## Li4RhGeO6 (space group No. 5)
DFT (r2SCAN) results
Rh 4d electron count per atom (filled states): 7.0
band center ε_4d − E_VBM of occupied Rh states: -3.29 eV
Ge 4s electron count per atom (filled states): 0.6
band center ε_4s − E_VBM of occupied Ge states: -7.95 eV
Ge 4p electron count per atom (filled states): 0.9
band center ε_4p − E_VBM of occupied Ge states: -5.48 eV

## CaZr2Zn6 (space group P6/mmm)
DFT (r2SCAN) results
Zr 4d electron count per atom (filled states): 3.6
occupied Zr 4d band centre relative to EF: -1.68 eV
Zn 3d electron count per atom (filled states): 10
occupied Zn 3d band centre relative to EF: -7.24 eV

## NiTeO4 (space group Imma)
r²SCAN+U+rVV10 results
Ni 3d electron count per atom (filled states): 8.2
band center ε_3d − E_VBM of occupied Ni states: -2.67 eV
Te 5s electron count per atom (filled states): 0.7
band center ε_5s − E_VBM of occupied Te states: -10.55 eV
Te 5p electron count per atom (filled states): 1.3
band center ε_5p − E_VBM of occupied Te states: -6.30 eV

## Rb3Mn2Cl2F5 (space group No. 139)
r²SCAN+U results
F 2p electron count per atom (filled states): 5.8
band center ε_2p − E_VBM of occupied F states: -3.51 eV

## LaMnAs2 (space group No. 129)
DFT (r2SCAN) results
La 5d electron count per atom (filled states): 2.1
La 4f electron count per atom (filled states): 0.2
occupied La 4f band centre relative to EF: -2.11 eV
Mn 3d electron count per atom (filled states): 5.6
occupied Mn 3d band centre relative to EF: -3.23 eV
As 4s electron count per atom (filled states): 1.6

## Sr2RhPdH6 (space group No. 139)
DFT (r2SCAN) results
Rh 4d electron count per atom (filled states): 8.5
occupied Rh 4d band centre relative to EF: -3.35 eV
Pd 4d electron count per atom (filled states): 9.5
occupied Pd 4d band centre relative to EF: -3.12 eV
H 1s electron count per atom (filled states): 1.3
occupied H 1s band centre relative to EF: -5.81 eV

## FrCa2Ta3O10 (space group No. 123)
DFT (r2SCAN) results
Ta 5d electron count per atom (filled states): 2.4
band center ε_5d − E_VBM of occupied Ta states: -3.73 eV
O 2p electron count per atom (filled states): 5.0
band center ε_2p − E_VBM of occupied O states: -2.32 eV

## Tl2MgSnCl6 (space group No. 14)
r²SCAN+rVV10 results
Cl 3p electron count per atom (filled states): 5.5
band center ε_3p − E_VBM of occupied Cl states: -2.45 eV

## Ca2Zn3Ga4Al (space group P-4m2)
DFT (r2SCAN) results
Zn 3d electron count per atom (filled states): 9.9
occupied Zn 3d band centre relative to EF: -7.60 eV
Ga 4s electron count per atom (filled states): 1.3
occupied Ga 4s band centre relative to EF: -6.43 eV
Ga 4p electron count per atom (filled states): 3.0
occupied Ga 4p band centre relative to EF: -2.78 eV

## TlBaVS4 (space group P21/m)
r²SCAN+rVV10 results
Tl 6s electron count per atom (filled states): 1.9
band center ε_6s − E_VBM of occupied Tl states: -3.66 eV
Tl 6p electron count per atom (filled states): 0.9
Ba 5p electron count per atom (filled states): 6.0
band center ε_5p − E_VBM of occupied Ba states: -11.94 eV
V 3d electron count per atom (filled states): 3.8

## Sr2LaPt4Sn3 (space group P-4m2)
DFT (r2SCAN) results
Sn 5s electron count per atom (filled states): 1.5
occupied Sn 5s band centre relative to EF: -7.79 eV
Sn 5p electron count per atom (filled states): 3.0
occupied Sn 5p band centre relative to EF: -3.09 eV

## Zn4B6O12Te (space group No. 217)
DFT (r2SCAN) results
Te 5s electron count per atom (filled states): 1.8
band center ε_5s − E_VBM of occupied Te states: -10.04 eV
Te 5p electron count per atom (filled states): 5.1
band center ε_5p − E_VBM of occupied Te states: -0.98 eV

## CaEu2V2O8 (space group R-3m)
DFT (r2SCAN) results
Eu 5d electron count per atom (filled states): 0.9
band center ε_5d − E_VBM of occupied Eu states: -5.87 eV
Eu 4f electron count per atom (filled states): 6.8
band center ε_4f − E_VBM of occupied Eu states: -0.14 eV
V 3d electron count per atom (filled states): 3.0
band center ε_3d − E_VBM of occupied V states: -6.35 eV

## C8H14O12Sr2 (space group No. 14)
r²SCAN+rVV10 results
H 1s electron count per atom (filled states): 0.5
band center ε_1s − E_VBM of occupied H states: -5.48 eV
C 2p electron count per atom (filled states): 2.4
band center ε_2p − E_VBM of occupied C states: -4.78 eV
O 2p electron count per atom (filled states): 4.9
band center ε_2p − E_VBM of occupied O states: -2.89 eV

## Ra2MoF8 (space group C2/m)
r²SCAN+U results
Mo 4d electron count per atom (filled states): 3.4
band center ε_4d − E_VBM of occupied Mo states: -3.88 eV
F 2p electron count per atom (filled states): 5.7
band center ε_2p − E_VBM of occupied F states: -3.74 eV

## Zr2Ga2Al (space group C2/m)
DFT (r2SCAN) results
Al 3p electron count per atom (filled states): 2.1
occupied Al 3p band centre relative to EF: -3.53 eV